formula & symmetry & method & remark & mixing energy relative to Li$_4$PtO$_4$ and Na$_4$PtO$_4$ in the I4/m structure [meV per atom] \\
\hline
Na$_2$Li$_2$PtO$_4$ & Cm & OFR2 & doubtful: it includes the strain energy of another functional's geometry & 47.15 \\